PF$_{3}$ [P6$_{3}$, #173] | HSE | calculated smallest direct gap: 7.20 eV
MoV$_{2}$O$_{7}$ [P2$_{1}$, #4] | r2SCAN+U+rVV10 | V/N: 10.6 Å³ per atom
BiSnMn$_{2}$ [Pnma, #62] | r²SCAN | shear modulus: 30 GPa | tensile modulus: 78 GPa
Ni$_{2}$HfN [P-1, #2] | the learned potential PET-OMATPES, at its own relaxed structure and not DFT's | volume after relaxation with a machine learning potential: 11.33 Å³ per atom | formation energy from a machine learning potential at its own optimized geometries: -0.907 eV/atom | energy relative to competing phases from a machine-learning potential at its own optimized geometries: 80 meV/atom
V$_{2}$O$_{5}$ [C2/m, #12] | HSE | calculated VBM–CBM gap: 3.60 eV [expt.: V2O5 (phase not stated): optical gap 2.2 eV (undoped)]
W$_{2}$TiO$_{7}$ [P-1, #2] | HSE06+D3 | calculated smallest direct gap: 0.42 eV | crystallographic density D$_{x}$: 7.94 g cm⁻³
Mn$_{4}$La$_{2}$GeSiC$_{2}$ (211) [Amm2, #38] | r²SCAN | surface energy σ: 1.22 J/m^2
MnCoNi$_{3}$GeO$_{8}$ [R3m, #160] | r2SCAN+U | formation enthalpy: -1.52 eV/atom
In$_{2}$Ge$_{2}$Te$_{5}$ [P1, #1] | r2SCAN+rVV10 | formation enthalpy: -0.24 eV/atom
IrScS$_{3}$ [C2/m, #12] | r2SCAN+rVV10 | magnetic moment per atom: 0.00 Bohr magnetons per atom
NiBaC [P3, #143] | r²SCAN | formation enthalpy: -0.02 eV/atom
Cu$_{2}$Sr$_{3}$O$_{4}$ [Cmcm, #63] | r²SCAN | crystallographic density D$_{x}$: 5.60 g cm⁻³ | energy above the convex hull of competing phases: 93 meV/atom | E$_{coh}$ per atom: 4.84 eV/atom | electronic DOS g(E$_{F}$): 0.13 per eV per atom